With r2SCAN on r2SCAN+rVV10 geometries, we obtain for a surface Cu atom (bonded to H and 9 Cu, and to Si of the adsorbate; 0.1 Å above the adsorbate-free surface's top heavy atom) beside reacted SiH3(OH) (split into H3OSi (on Cu) and H (on Cu)) on bare Cu(111) (coverage 1.14 per nm²) (remark: other products may be lower) an initial-state Bader charge of Cu (no core hole) of 0.06 e and an atoms-in-molecules (AIM) charge on Cu with the core vacancy present and its charge counted of 0.57 e.